Calculated properties

compound; symmetry; functional; result
trigonal K3H2Br; No. 164; r2SCAN+rVV10; "mean Bader charge (K) 0.80 e; mean Bader charge (H) -0.79 e; mean Bader charge (Br) -0.83 e"
tetragonal Zr4CuGe; No. 124; r2SCAN; "mean Bader charge (Zr) 0.76 e; mean Bader charge (Cu) -1.47 e; mean Bader charge (Ge) -1.57 e"
orthorhombic HfV4B2; No. 65; r2SCAN; "mean Bader charge (Hf) 1.65 e; mean Bader charge (V) 0.31 e; mean Bader charge (B) -1.45 e"
monoclinic calcium aluminum pentahydride (CaAlH5); No. 14; r2SCAN; "mean Bader charge (Ca) 1.53 e; mean Bader charge (Al) 2.36 e; mean Bader charge (H) -0.78 e"